First-principles data

[r2SCAN] CsPdBr3 [C2/m]: shortest Br–X distance (X in the first shell) = 2.425 Å, longest Br–X distance (X = first-shell neighbor) = 2.469 Å
[HSE06+D3] ordered AlSCl0.5Br0.5 [Cm]: shortest Br–X distance (X in the first shell) = 2.242 Å, longest Br–X distance (X = first-shell neighbor) = 2.242 Å
[HSE06] KNa2TlBrCl3 [Pm]: shortest Br–X distance (X in the first shell) = 2.998 Å, longest Br–X distance (X = first-shell neighbor) = 3.260 Å
[HSE06+D3] bismuth selenide bromide [P2_1/m]: shortest Br–X distance (X in the first shell) = 3.060 Å, longest Br–X distance (X = first-shell neighbor) = 3.100 Å
[r2SCAN] LiSnBr3 [P21/m]: shortest Br–X distance (X in the first shell) = 2.531 Å, longest Br–X distance (X = first-shell neighbor) = 3.082 Å
[r2SCAN] Rb2HOBr [P2_1/m]: shortest Br–X distance (X in the first shell) = 3.182 Å, longest Br–X distance (X = first-shell neighbor) = 3.927 Å
[r2SCAN+D3(BJ)] SrOBr [C2/m]: shortest Br–X distance (X in the first shell) = 2.988 Å, longest Br–X distance (X = first-shell neighbor) = 3.070 Å
[HSE06] K2CdBr2Cl2 [C2/m]: shortest Br–X distance (X in the first shell) = 2.882 Å, longest Br–X distance (X = first-shell neighbor) = 2.882 Å
[r2SCAN] RbK2NaBr4 [P2/m]: shortest Br–X distance (X in the first shell) = 3.142 Å, longest Br–X distance (X = first-shell neighbor) = 3.411 Å
[HSE06] Na2TlInBr4 [P2/m]: shortest Br–X distance (X in the first shell) = 3.040 Å, longest Br–X distance (X = first-shell neighbor) = 3.342 Å